Crystal	Symmetry	Functional	Calculated electronic band gap [eV]
Sc2InGa2N5	I4mm	MS1	0.5
MgYIr2Ga2	P-3m1	HSE	0.0